When the Ni-doped Σ19 (116)[1-10] symmetric tilt grain boundary of bcc Mo (replacing Mo, 3.27 solute atoms per nm²) is calculated with DFT-r2SCAN, the min. Ni-Mo interatomic distance, d_min is 2.49 Å, the nickel solute charge by Bader partitioning is -0.74 e and the dilation normal to the GB plane relative to the clean GB is -0.33 Å.